## glassy GeS₂, one CO2 molecule, at the bottleneck of one simulation cell, centered 2.52 Å from the nearest atom of the unperturbed glass, shortest guest–host contact O···S 2.88 Å
transition-state theory on r2SCAN+rVV10 results
remark: not checked against measurements; a learned potential made the glass; the barrier is only a lower bound for its path; uncertain by an order of magnitude or more; a real film may be far more permeable
log10 permeability coefficient (mol m⁻¹ s⁻¹ Pa⁻¹) for that cell at 200 °C, dilute gas: -19.8
log10 permeability coefficient (mol m⁻¹ s⁻¹ Pa⁻¹) for that cell at 400 °C, dilute gas: -18.4

## glassy TiSi₂O₆, one H2O molecule
transition-state theory on r2SCAN on r2SCAN+rVV10 geometries results
remark: not checked against measurements; a learned potential made the glass; may hold only below about 10^-4 Pa; uncertain by an order of magnitude or more; a real film may be far more permeable; in some cells one of the path's saddles is unconfirmed, so the barrier may be too low, or a lower path may be missing
lg P at 25 °C (permeability P in mol/(m·s·Pa), dilute permeant, median over 5 cells): -21.8

## glassy La₂Si₂O₇, one He atom
transition-state theory on r2SCAN+rVV10 results
remark: not checked against measurements; a learned potential made the glass; uncertain by an order of magnitude or more; a real film may be far more permeable
lg P at 25 °C (permeability P in mol/(m·s·Pa), dilute permeant, median over 5 cells): -29.1
lg P at 200 °C (permeability P in mol/(m·s·Pa), dilute permeant, median over 5 cells): -23.2
lg P at 400 °C (permeability P in mol/(m·s·Pa), dilute permeant, median over 5 cells): -20.3
lg P at 900 °C (permeability P in mol/(m·s·Pa), dilute permeant, median over 5 cells): -17.3

## a-SiO_x with x = 1.5 (simulation cell: Si₄₄O₆₆), one He atom
transition-state theory on rev-vdW-DF2 on r2SCAN+rVV10 geometries results
remark: not checked against measurements; the glass is a bond-switching model; uncertain by an order of magnitude or more; a real film may be far more permeable
lg P at 25 °C (permeability P in mol/(m·s·Pa), dilute permeant, median over 5 cells): -17.0
lg P at 200 °C (permeability P in mol/(m·s·Pa), dilute permeant, median over 5 cells): -15.6
lg P at 400 °C (permeability P in mol/(m·s·Pa), dilute permeant, median over 5 cells): -14.8
lg P at 900 °C (permeability P in mol/(m·s·Pa), dilute permeant, median over 5 cells): -14.0